First-principles data

* tetragonal LaNiRhSbAs [P4/nmm, No. 129]: r2SCAN meta-GGA E_f -0.95 eV atom⁻¹